DFT results

- H2S on C(100)-(2×1):H with one H per dimer carbon, molecular adsorption, coverage 0.99 nm⁻²: rev-vdW-DF2//r²SCAN+rVV10 (remark: not checked against measurements) electronic adsorption energy ΔE_ads, exothermic negative -0.14 eV
- N2 adsorbed on Si-terminated tetragonal MoSi2(112): rev-vdW-DF2 (remark: this method missed its lab check) adsorbate binding energy (negative = attractive) -0.12 eV, E_form using NH3 gas and H2 gas as references 1.56 eV
- trimethylindium adsorbed on clean AlN(10-10), molecular adsorption, coverage 1.08 nm⁻²: ωB97M-V//r²SCAN+rVV10 (remark: not checked against measurements; partly dissociated, with a bond stretched by over 18%; at best metastable, as a reacted form is lower in r2SCAN+rVV10) electronic adsorption energy ΔE_ads, exothermic negative -2.53 eV
- adsorption system SiH3OC(CH3)(CHC(CH3)(O)) on molybdenum (321): optB88-vdW//rev-vdW-DF2 (remark: the same calculation in rev-vdW-DF2 missed its lab check; a lower, chelated state may have been missed; some starts fell apart, so it may be short-lived) adsorbate binding energy (negative = attractive) -4.04 eV, formation energy ΔEf with respect to gaseous CH4, H2O, SiH4 and H2 0.96 eV
- butanal adsorbed on α-cristobalite SiO2(101) with 4.9 single silanols per nm², molecular adsorption, coverage 0.61 nm⁻²: HSE06-D3//r²SCAN+rVV10 (remark: the same calculation in r2SCAN+rVV10 missed its lab check; at best metastable, as a reacted form is lower in r2SCAN+rVV10) electronic adsorption energy ΔE_ads, exothermic negative -0.89 eV
- SOCl2 adsorbed on bare Si(100), with buckled dimers (p(2×2)), coverage 0.85 per nm², intact: ωB97M-V//r²SCAN+rVV10 (remark: the same calculation in r2SCAN+rVV10 missed its lab check; at best metastable, as a reacted form is lower in r2SCAN+rVV10; a bond of the surface opens) electronic adsorption energy ΔE_ads, exothermic negative -2.75 eV
- trisilylamine adsorbed on bare Si0.5Ge0.5(100), with buckled dimers (p(2×2)), molecular adsorption, coverage 0.82 nm⁻²: RPBE-D3//r²SCAN+rVV10 (remark: the same calculation in r2SCAN+rVV10 missed its lab check; one random arrangement of the alloy; at best metastable, as a reacted form is lower in r2SCAN+rVV10) electronic adsorption energy ΔE_ads, exothermic negative -0.59 eV
- HfI4 adsorbate on a hydroxylated TiO2(001) anatase surface with a terminal OH coverage of 4.7 per nm², molecular adsorption, coverage 0.78 nm⁻²: RPBE-D3//r²SCAN+rVV10 (remark: not checked against measurements; the real surface's reconstruction is left out) electronic adsorption energy ΔE_ads, exothermic negative -0.78 eV
- acetic acid adsorbed on bare hexagonal La2O3(0001), molecular adsorption, coverage 0.83 nm⁻²: ωB97M-V//r²SCAN+rVV10 (remark: at best metastable, as a reacted form is lower in r2SCAN+rVV10) electronic adsorption energy ΔE_ads, exothermic negative -1.08 eV
- SiH4 adsorbed on Cl-terminated Ge(111), with one Cl on each top Ge atom, molecular adsorption, coverage 0.80 nm⁻²: r²SCAN+rVV10 (remark: not checked against measurements) electronic adsorption energy ΔE_ads, exothermic negative -0.14 eV
- CF4 on hydroxylated m-HfO2(-111) (2.3 terminal OH, 2.3 bridging OH, 2.3 H2O per nm²), molecular adsorption, coverage 0.76 nm⁻²: rev-vdW-DF2//r²SCAN+rVV10 (remark: not checked against measurements) electronic adsorption energy ΔE_ads, exothermic negative -0.19 eV
- CF2 on 1L h-BN, free-standing, molecular adsorption, coverage 0.74 nm⁻²: RPBE-D3//r²SCAN+rVV10 (remark: not checked against measurements) electronic adsorption energy ΔE_ads, exothermic negative -0.12 eV
- HCHO on the bare (001) surface of TiSi2 in the C54 structure, molecular adsorption, coverage 0.64 nm⁻²: RPBE (remark: not checked against measurements; the thin slab distorts; the surface is metastable, as it has a lower form) electronic adsorption energy ΔE_ads, exothermic negative -1.67 eV
- Cu(hfac)2 adsorbed on Al-terminated θ-CuAl2(001) precovered with 3.8 C2H5 per nm², 1.83 nm² cell, hfac: hexafluoroacetylacetonate: r²SCAN+rVV10//rev-vdW-DF2 (remark: the same calculation in rev-vdW-DF2 missed its lab check on clean surfaces; the surface itself rearranges) adsorbate binding energy (negative = attractive) -5.02 eV
- SiHCl3 adsorbed on a freestanding MoS2 monolayer with one S vacancy per 16 top-layer S sites, molecular adsorption, coverage 0.72 nm⁻²: r²SCAN+rVV10 (remark: not checked against measurements) electronic adsorption energy ΔE_ads, exothermic negative -0.42 eV
- atomic Cl adsorbed on Si-terminated CoSi2(111) precovered with 16.1 Si per nm², simulation cell of 1.12 nm² in the surface plane: RPBE//rev-vdW-DF2 (remark: the same calculation in rev-vdW-DF2 missed its lab check on clean surfaces) adsorbate binding energy (negative = attractive) -3.16 eV, ΔΔE_ads vs. clean surface (positive = weaker binding) -0.41 eV